Al6Ga3Zn2 (R-3m, no. 166), neutral Al-site vacancy (V_Al) (next to 9 Al and 3 Zn), 44 atoms per supercell, pure elements as reference by DFT-r2SCAN -> formation energy 0.7 eV
BiPt12Mg3 (P4/mmm, no. 123), neutral Pt-site vacancy (V_Pt) (site 5 of 5), 32 atoms per supercell, pure elements as reference by BLYP (remark: doubtful: it includes the strain energy of another functional's geometry) -> formation energy -0.4 eV
YSO (Cmce, no. 64), neutral Cu interstitial (Cu_i), 36 atoms per supercell, pure elements as reference by DFT (LDA) (remark: doubtful: it includes the strain energy of another functional's geometry) -> formation energy 2.8 eV
Ga7InP7As (Cm, no. 8), neutral As-on-P antisite defect (As_P) (site 3 of 4), 32 atoms per supercell, pure elements as reference by r2SCAN+rVV10 (remark: doubtful: it includes the strain energy of another functional's geometry) -> formation energy 0.1 eV
ZnSc2Y (P4/mmm, no. 123), neutral Zn-site vacancy (V_Zn), 32 atoms per supercell, pure elements as reference by PET-OMat-S (machine-learned potential) -> formation energy 1.6 eV
Pd6MnTi (P4/mmm, no. 123), neutral Pd-site vacancy (V_Pd) (next to 8 Pd and 4 Ti), 32 atoms per supercell, pure elements as reference by PET-OMat-S (machine-learned potential) -> formation energy 1.7 eV
CsMgInAs2 (C2/m), neutral As vacancy (3-fold site), 30-atom cell, from the pure elements by DFT-r2SCAN (remark: doubtful) -> formation energy 1.9 eV
Zn6MgO7 (R3, no. 146), neutral O-site vacancy (V_O) (site 2 of 3), 28 atoms per supercell, pure elements as reference by vdW-DF2 (remark: doubtful: it includes the strain energy of another functional's geometry) -> formation energy 4.1 eV
Hf4TiS10 (P-3m1), neutral S vacancy (site 2 of 5), 45-atom cell, from the pure elements by rVV10 -> formation energy 1.7 eV
TiCu7Al5 (C2), neutral Al vacancy (next to 5 Al, 8 Cu and 1 Ti), 26-atom cell, from the pure elements by PET-MAD-S 1.6 (machine-learned potential) -> formation energy 2.2 eV
Au2Y5Sb (I4/mcm, no. 140), neutral Y self-interstitial (Y_i), 32 atoms per supercell, pure elements as reference by DFT-r2SCAN -> formation energy 3.3 eV
InCaN (P4/nmm, no. 129), neutral Ca-site vacancy (V_Ca), 24 atoms per supercell, pure elements as reference by DFT-HSE06 (remark: doubtful: it includes the strain energy of another functional's geometry) -> formation energy 5.4 eV
ordered Si0.5Ge0.125Sn0.375 (Pmm2, no. 25), neutral Si-on-Sn antisite defect (Si_Sn) (next to 1 Ge, 2 Si and 1 Sn), 32 atoms per supercell, pure elements as reference by DFT-HSE06 (remark: doubtful: it includes the strain energy of another functional's geometry) -> formation energy -0.1 eV
AlGa5InAs7 (R3m, no. 160), neutral As-site vacancy (V_As) (site 5 of 7), 42 atoms per supercell, pure elements as reference by DFT-r2SCAN (remark: doubtful) -> formation energy 2.0 eV
Pt2IrY3Mg3 (P31m, no. 157), neutral Pt-on-Mg antisite defect (Pt_Mg), 27 atoms per supercell, pure elements as reference by MACE-MPA-0 (machine-learned potential) -> formation energy -0.5 eV
PtIr (P4/nmm, no. 129), neutral Pt-site vacancy (V_Pt), 32-atom host supercell, Pt-rich regime by DFT-r2SCAN -> formation energy 1.2 eV
PtFeRuV (Pmmm, no. 47), neutral Fe-on-Ru antisite defect (Fe_Ru), 32 atoms per supercell, pure elements as reference by DFT-PBEsol (remark: doubtful) -> formation energy 0.1 eV
Ga2ZnGeO6 (P-3m1, no. 164), neutral Ga-on-Zn antisite defect (Ga_Zn), 40 atoms per supercell, pure elements as reference by r2SCAN+D3(BJ) -> formation energy -1.0 eV
Sc6Te2Se (C2/m, no. 12), neutral Sc-site vacancy (V_Sc) (next to 2 Se), 27 atoms per supercell, pure elements as reference by rev-vdW-DF2 (remark: doubtful: it includes the strain energy of another functional's geometry) -> formation energy 0.9 eV
SnPbS2 (C2/m, no. 12), neutral Sn-site vacancy (V_Sn) (site 3 of 3), 48 atoms per supercell, pure elements as reference by DFT-r2SCAN (remark: doubtful: the cells may differ in a second way, such as a distortion that only some of them made, so their differences needn't come from the stated change) -> formation energy 0.5 eV
PdAuSnBi (P3m1), neutral Au-on-Pd antisite, 36-atom cell, from the pure elements by MACE-MPA-0 (machine-learned potential) -> formation energy 0.6 eV
Cd3MgSe2Te2 (P3m1, no. 156), neutral Te-site vacancy (V_Te) (site 3 of 4), 48 atoms per supercell, pure elements as reference by DFT-PBEsol -> formation energy 3.1 eV
Zn3S2Te (R3m, no. 160), neutral O interstitial (O_i), 24 atoms per supercell, pure elements as reference by DFT-r2SCAN -> formation energy -0.3 eV
Sn2AlHf5 (C2/c, no. 15), neutral Sn-site vacancy (V_Sn), 32 atoms per supercell, pure elements as reference by DFT-HSE06 (remark: doubtful: it includes the strain energy of another functional's geometry) -> formation energy 3.7 eV